First-principles data

Formula, Symmetry, System, Functional, Remark, Result
SrHfIr2Al, "I-4m2, tetragonal", "Zr_Hf, substituted fraction x = 1/5", DFT-r2SCAN, -, substitution energy 0.09 eV
In5GaS8, "I-4, tetragonal", "neutral Ga_i, 28 atoms per supercell, pure elements as reference", rev-vdW-DF2, doubtful: it includes the strain energy of another functional's geometry, energy of formation 0.87 eV
MgZn7S4Se4, "P3m1, trigonal", -, DFT (LDA), -, computed largest energy gap near the Fermi level 1.283 eV; computed HOMO-LUMO gap 1.283 eV
La6As2P3S, "C2/m, monoclinic", "neutral V_As, supercell of 36 atoms", DFT-HSE06, -, N(E) within ~0.4 eV of EF 0.283 states/eV per atom
Zr4ZnGaC2, "P-6m2, hexagonal", -, r2SCAN+SOC, -, N(E) within ~0.2 eV of EF 0.557 states/eV per atom
Zr2Nb2C3, R-3m, "neutral Zr vacancy, 28-atom cell", vdW-DF3-opt2, -, N(E) within ~0.4 eV of EF 0.500 states/eV per atom
La3Ir, -, "(100)-oriented film, ≈11-Å-thick layer", vdW-DF-C09, -, N(E) within ~0.2 eV of EF 1.264 states/eV per atom
Mo2NiAl9, P1, "neutral Al vacancy (site 4 of 5), 36-atom cell, from the pure elements", DFT-HSE06, doubtful: it includes the strain energy of another functional's geometry, energy of formation 1.81 eV
half-Heusler MgNiSb, F-43m, "Cd substituting for Mg, 1 in 8", rSCAN, doubtful: it includes the strain energy of another functional's geometry, substitution energy 0.95 eV
MgCdZnSe2S, C2, -, DFT (LDA), -, conduction-band effective mass 0.13 mₑ
Hf2Te3, R-3, -, DFT-PBEsol, -, heat of formation -0.78 eV/atom
Cd4Hg2S3Se3, "Pmm2, orthorhombic", "I_Se (site 1 of 3), substituted fraction x = 1/6", r2SCAN+rVV10, doubtful: it includes the strain energy of another functional's geometry, substitution energy 0.96 eV
AgBiSF2, "Cmcm, orthorhombic", "(100) facet, 3.8 Å thick layer", DFT-HSE06, -, surface energy γ 0.12 J m-2
BaMgAgGe2, "I-4m2, tetragonal", "(100) facet, 4.5 Å thick layer", DFT-PBEsol, -, surface energy γ 0.86 J m-2
Y3PdZn2, P4/mmm, "(110) surface, 7.5 Å film", DFT-r2SCAN, doubtful, N(E) within ~0.2 eV of EF 0.902 states/eV per atom
Y3In3Ga2N8, "Pm, monoclinic", "neutral Y_In (site 1 of 3), supercell of 32 atoms", DFT-HSE06, -, computed largest energy gap near the Fermi level 1.966 eV; computed HOMO-LUMO gap 1.966 eV